crystal  space group  case  method  result
Rb2NiTeO6  P-3m1, trigonal  -  r2SCAN+U  net magnetic moment μ 0.00 μ_B/atom
Sr7Ag24BeF48  Cm  -  r2SCAN  net magnetic moment μ 0.03 μ_B/atom
TiVO4(OH)  Pnma  (011) surface  r2SCAN+U+rVV10  E_surf 0.73 J/m^2
W4Ir4In3Ga  P-43m, cubic  -  PBEsol  theoretical energy gap 0.00 eV
La4Pt6O19  P-3m1, trigonal  -  r2SCAN  volume 13.9 Å3/atom
NaAgMgZnGa2S6  C2, monoclinic  -  HSE06  formation energy from the elements -0.95 eV atom⁻¹
Cu3Tl2S2  I213, cubic  -  r2SCAN+rVV10  volume 20.3 Å3/atom
Zr3Ti3Mo4Te3Se7S10  P1, triclinic  -  r2SCAN+rVV10  volume 22.7 Å3/atom
AgCu6O8  Pmn21, orthorhombic  (0 1 0)-oriented surface  r2SCAN  r²SCAN adsorption energy of F 0.65 eV
hafnium molybdate (HfMo2O8)  P-31c, trigonal  -  r2SCAN+U  formation energy from the elements -2.45 eV atom⁻¹
NaNb3N4  P63/mmc, hexagonal  -  r2SCAN  formation energy from the elements -1.06 eV atom⁻¹
KMnS2  I-42d, tetragonal  (1 0 0)-oriented surface  r2SCAN  E_surf 0.49 J/m^2